Crystal & Space group & Case & Functional & Remark & Result \\
\hline
VN & No. 225 & brittle cleavage parallel to the (110) crystallographic plane, cleaved between atomic layers 1.45 Å apart, each surface terminated by both V and N & r²SCAN+rVV10 on r²SCAN geometries & not checked against measurements; a lower magnetic state may have been missed; in r2SCAN the structure is unstable, or nearly so, even before it's strained; r2SCAN probably overstates the clean faces' magnetism & unrelaxed cleavage energy (total for both faces) 6.52 J m⁻² \\
NiSi & No. 62 & brittle cleavage parallel to the (100) crystallographic plane, MnP-type cell with c > a > b, cleaved at a 0.73 Å layer spacing, leaving Si atoms topmost on each face & r²SCAN+rVV10 on r²SCAN geometries & not checked against measurements & unrelaxed cleavage energy (total for both faces) 5.46 J m⁻²; maximum traction under rigid separation (estimated at the r2SCAN peak-traction opening) 36.5 GPa \\